DFT results

Cd₂SeTe in Cm, Al-for-Cd substitution (site 3 of 4), 1 in 16 | HSE06 | calculated width of the largest electronic gap close to E_F: 1.111 eV | calculated highest occupied to lowest unoccupied eigenvalue gap: 0.000 eV
tetragonal BaO₂ in I4/mmm, Ti-for-Ba substitution, 1 in 8 | DSH | calculated width of the largest electronic gap close to E_F: 5.592 eV | calculated highest occupied to lowest unoccupied eigenvalue gap: 5.592 eV